DFT results

Q: What does HSE give for orthorhombic KCN(101) (Pmmn) (CN termination above K, from the bulk band edges)?
A: The electron affinity is 0.41 eV.

Task: estimate the r2SCAN+rVV10 result for anti-K2NiF4-type Ca4Bi2O(001) (Ca termination above Bi, from the bulk band edges).
Answer: electron affinity 2.77 eV

Task: estimate the r²SCAN result for the (0001) surface of K2Mg2Si2O7 (P-31m) (ending in half a plane of K2O over Si, from the bulk band edges).
Answer: electron affinity -1.29 eV

Q: What does HSE give for the (010) surface of SrFe(PO4)F2 (P21/c) (ending in O over Sr, from the bulk band edges)?
A: The electron affinity is 3.42 eV.

Task: estimate the r²SCAN result for monoclinic CaGeSiO5(100) (C2/c) (O termination above O and CaGeSiO, from the bulk band edges).
Answer: electron affinity 2.73 eV

Q: What does r²SCAN give for monoclinic Bi14Mo5O36(100) (C2) (BiO termination above O, from the bulk band edges)?
A: The electron affinity is 3.43 eV.

Q: What does r²SCAN give for orthorhombic SrCuScTe2S(001) (Cmcm) (half a plane of SrCuS termination above Te, from the bulk band edges)?
A: The electron affinity is 3.51 eV.

Q: What does r²SCAN give for orthorhombic ordered Ga0.25Al0.75N(100) (Pmn2_1) (Al2N2 termination above GaAlN2, from the bulk band edges)?
A: The electron affinity is 1.97 eV.

Q: What does r2SCAN+rVV10 give for hexagonal Rb3Nb2Br9(0001) (P6_3/mmc) (Rb termination above 3 Br, from the bulk band edges)?
A: The electron affinity is 3.80 eV.

Task: estimate the r²SCAN result for half-Heusler TiIrSb(111) (F-43m) (Ti termination above Ir, from the bulk band edges).
Answer: electron affinity 2.91 eV

Task: estimate the r2SCAN+U result for the (010) surface of Bi2NiMnO6 (P21/c) (ending in O over O, from the bulk band edges).
Answer: electron affinity 4.67 eV

Q: What does r2SCAN+rVV10 give for orthorhombic Rb2S3(110) (Cmc2_1) (Rb termination above S and S, from the bulk band edges)?
A: The electron affinity is 2.18 eV.

Task: estimate the r²SCAN result for monoclinic TeSeO4(100) (Cc) (O termination above TeSeO2, from the bulk band edges).
Answer: electron affinity 3.78 eV

Q: What does r2SCAN+rVV10 give for monoclinic AgBSe2(010) (C2/c) (2 Se termination above Ag, from the bulk band edges)?
A: The electron affinity is 3.95 eV.

Task: estimate the r²SCAN result for the (001) surface of LaGeS3 (P21/c) (ending in S over GeS, from the bulk band edges).
Answer: electron affinity 3.77 eV

Q: What does HSE give for the (110) surface of NaAuO2 (Cmcm) (ending in Na over 2 O, from the bulk band edges)?
A: The electron affinity is 2.87 eV.

Q: What does HSE give for monoclinic Tl2HfSe3(001) (P2_1/m) (half a plane of Tl termination above Se, from the bulk band edges)?
A: The electron affinity is 2.98 eV.

Task: estimate the r²SCAN result for orthorhombic MgCd2S3(110) (Cmc2_1) (MgCdS2 termination above Cd2S2, from the bulk band edges).
Answer: electron affinity 4.08 eV

Task: estimate the r²SCAN result for monoclinic BaY4Si5O17(100) (P2_1/m) (2 O termination above Y2O7, from the bulk band edges).
Answer: electron affinity 1.28 eV

Q: What does r²SCAN give for tetragonal ErSF(100) (P4/nmm) (ErSF termination above ErSF, from the bulk band edges) (remark: 4f levels left out)?
A: The electron affinity is 4.05 eV.

Task: estimate the HSE result for tetragonal MgGeP2(101) (I-42d) (half a plane of P termination above Mg, from the bulk band edges).
Answer: electron affinity 3.01 eV

Q: What does r²SCAN give for orthorhombic ordered Mg0.25Zn0.75O(100) (Pmn2_1) (Zn2O2 termination above MgZnO2, from the bulk band edges)?
A: The electron affinity is 4.60 eV.

Q: What does HSE give for monoclinic ordered CdSnSb0.5P1.5(20-1) (C2) (half a plane of P termination above Sn, from the bulk band edges)?
A: The electron affinity is 4.17 eV.

Q: What does HSE give for triclinic Ca5(AsO4)3F apatite(100) (half a plane of Ca termination above 2 O, O and Ca3As3O4F, from the bulk band edges)?
A: The electron affinity is 1.07 eV.